Calculated properties

At the PBEsol level, the (100) surface of KAg2SbSe4 (space group I-42m) (17.5 Å film) shows an E_vac − E_CBM of 4.3 eV.
At the HSE06 level, an ultrathin sheet of tungsten ditelluride (WTe2) (space group P-6m2, No. 187) (3 layers) shows an E_vac − E_CBM of 3.5 eV.